We ran PET-MAD-S 1.6 (machine-learned potential) on ZnPb3S3Se (R3m) (remark: without LO-TO splitting) and found that its highest zone-center phonon frequency is 256 cm⁻¹.
When Nb4N5 (I4/m, tetragonal) (+1.5% strain applied along the [100] axis) is calculated with DFT-r2SCAN, the density of states within about 0.2 eV of the Fermi level is 0.214 states/eV per atom, the energy relative to the unstrained cell is 3.688 meV/atom and the uniaxial stress, positive in tension is 6.788 GPa.
When V2CGe (R-3m, rhombohedral) is calculated with SevenNet-0 (machine-learned potential) (remark: doubtful: the cell is unstable against strain in DFT), the bulk modulus is 176 GPa. When V2CGe (MAX phase, P63/mmc) is measured, the bulk modulus is 165 GPa.
When Zr2Si (dizirconium silicide) (I4/mcm, tetragonal) ((001) biaxial strain, ε = -0.8%) is calculated with PET-OMat-S (machine-learned potential), the lowest optical phonon at the zone centre (negative if imaginary) is 135.1 cm⁻¹.
When TiMoSeTe3 (P3m1, trigonal) is calculated with r2SCAN+rVV10 (remark: without LO-TO splitting), the highest zone-center phonon frequency is 300 cm⁻¹.
We ran HSE06+D3(BJ) on In2Ga2STe3 (P3m1, trigonal) and found that its calculated smallest direct gap is 0.938 eV and its hole mass (harmonic mean over directions) is 0.208 m_e.
When GaInNAs (Pmn21, orthorhombic) ((001) biaxial strain, ε = -1%) is calculated with r2SCAN+SOC, the volume is 18.6 Å³ per atom.
When CaLaAg2 (Fm-3m, cubic) is calculated with DFT-PBEsol, the lowest optical phonon at the zone centre (negative if imaginary) is 59.47 cm⁻¹.
We ran DFT-PBEsol on BaPtP2 (P2/m, monoclinic) and found that its longitudinal speed of sound in a polycrystal is 4.231 km/s, its transverse speed of sound in a polycrystal is 2.333 km/s and its elastic Debye temperature is 273.5 K.
When InGaAl2Sb4 (P-4m2, tetragonal) is calculated with DFT-r2SCAN, the volume is 30.7 Å³ per atom.
We ran SCAN on CaAc2O4 (I4/mmm, tetragonal) and found that its calculated smallest direct gap is 2.930 eV.
When Hf2ZrSe4Te2 (P3m1, trigonal) (pressurized to 3 GPa) is calculated with rev-vdW-DF2, the volume is 24.6 Å³ per atom.
We ran r2SCAN+D3(BJ) on Mg2AlNO2 (Cmc21, orthorhombic) and found that its formation energy is -2.44 eV per atom.
When ordered Hf0.2Ti0.8Se2 (P-3m1, trigonal) is calculated with N12, the density of states within about 0.4 eV of the Fermi level is 0.382 states/eV per atom.
When Ru2PtAl3 (P4/mmm) is calculated with DFT-PBEsol, the resistivity times mean free path, ρλ (in the basal plane) is 9.058 10⁻¹⁶ Ω m², the resistivity times mean free path, ρλ (along c) is 20.42 10⁻¹⁶ Ω m², the Poisson's ratio (Hill average) is 0.290, the longitudinal speed of sound in a polycrystal is 6.005 km/s, the transverse speed of sound in a polycrystal is 3.264 km/s and the elastic Debye temperature is 455.7 K.
When Hf2TiSiO8 (I-4m2, tetragonal) is calculated with PBEsol+DMFT, the largest lasting moment of a d shell in the paramagnet is 0.038 μB and the largest instantaneous moment of a d shell is 1.214 μB.